hexagonal SrCaNI [P-6m2], V_I^× center (next to 6 Sr), 32 atoms per supercell by DFT-LDA (remark: doubtful: the moment doesn't fit the electron count, so bands are partly filled on this k-mesh) -> total spin moment ms of the cell 0.556 μ_B, maximum local spin moment 0.007 μ_B
monoclinic Ni3Cu [C2/m], V_Ni^× center (next to 4 Cu and 8 Ni), 36 atoms per supercell by GGA-PBEsol (remark: doubtful) -> total spin moment ms of the cell 13.3 μ_B
stannite Cu2ZnSiTe4 [I-42m], V substituting for Zn, 1 in 5 by r²SCAN -> total spin moment ms of the cell 3 μ_B, maximum local spin moment 2.702 μ_B
tetragonal Ba4PdP2 [I-42d], Co_Pd center, 1 in every 4 substituted by DFT-LDA (remark: doubtful) -> total spin moment ms of the cell 1.026 μ_B
KNa4CuO2Se [P4/mmm], Sb substituting for Se, 1 in 4 by r²SCAN -> total spin moment ms of the cell 1 μ_B, maximum local spin moment 0.286 μ_B
Ga2Al3N5 [R3m], neutral N vacancy (site 1 of 5), 40-atom cell by r2SCAN+D3(BJ) (remark: doubtful) -> total spin moment ms of the cell 0.125 μ_B, maximum local spin moment 0.008 μ_B
monoclinic Bi3InSe6 [Cm], Si_Bi center (site 1 of 3), 1 in every 9 substituted by rVV10 (remark: doubtful: the moment doesn't fit the electron count, so bands are partly filled on this k-mesh) -> total spin moment ms of the cell 0.556 μ_B, maximum local spin moment 0.117 μ_B
monoclinic MgZn3Si2O8 [C2], V_Zn^× center (site 2 of 2), 28 atoms per supercell by GGA-PBEsol -> total spin moment ms of the cell 2 μ_B, maximum local spin moment 0.221 μ_B
trigonal In3Se2S [P3m1], V_In^× center (site 1 of 6), 36 atoms per supercell by r2SCAN+D3(BJ)-ATM (remark: doubtful: the moment doesn't fit the electron count, so bands are partly filled on this k-mesh) -> total spin moment ms of the cell 0.556 μ_B, maximum local spin moment 0.071 μ_B
Na2MgAlF7 weberite, O_F center (next to 1 Al), 1 in every 28 substituted by r2SCAN+D3(BJ)-ATM -> total spin moment ms of the cell 1 μ_B, maximum local spin moment 0.815 μ_B
double perovskite MgLa2GeO6, Pb_La center, 1 in every 6 substituted by optB86b-vdW+U -> total spin moment ms of the cell 0.971 μ_B, maximum local spin moment 0.176 μ_B
trigonal CaTlSbCl6 [P312], Sb_i^× center, 27 atoms per supercell by DFT-LDA -> total spin moment ms of the cell 1 μ_B, maximum local spin moment 0.294 μ_B